Simulation summary

| crystal | space group | method | formation energy per atom [eV per atom] |
|---|---|---|---|
| rhombohedral ULaCa2S6 | R3 | r2SCAN+rVV10 | -2.10 |